{"formula": "clean (100)-oriented TiN surface", "case": "reaction Ru(chd)(CO)3 → C9H7O3Ru* + H* (by C-H scission, on the surface's metal atoms; Ru(chd)(CO)3 = tricarbonyl(1,3-cyclohexadiene)ruthenium) at a full inhibitor layer of ethanol (bound by EtOH → C2H5O* + ½ H2; 6.7 per nm²), surface cell area 1.78 nm²", "xc": "optB88-vdW//r2SCAN+rVV10", "remark": "not checked against measurements; from a constrained structure, not a true saddle; its electronic state is in doubt", "activation barrier (from the adsorbed state) [eV]": 3.73}
{"formula": "(2×1)-O/W(110) with 1/2 ML of O at 3-fold sites", "case": "reaction C3H9Si* → CH3* + C2H6Si* at a full inhibitor layer of (dimethylamino)trimethylsilane (bound by SiMe3(NMe2) → SiC3H9* + C2H6N*; 1.2 per nm²), surface cell area 1.70 nm²", "xc": "optB88-vdW//r2SCAN+rVV10", "remark": "r2SCAN+rVV10 missed its lab check on layers' densities and losses", "activation barrier [eV]": 1.88}